Simulation summary

Q: What does GGA-PBEsol give for the band of the O-H stretch of weakly hydrogen-bonded OH bonded to Si (one mode per cell) at the reacting site before the step O-H* + SiMe3(NMe2) → O-SiMe3* + HNMe2 on α-quartz SiO2(10-10) with 7.6 vicinal silanols per nm² (1.3 nm² cell) (remark: such values missed their lab check in r2SCAN+rVV10)?
A: The ν̃_harm is 3408 cm^-1.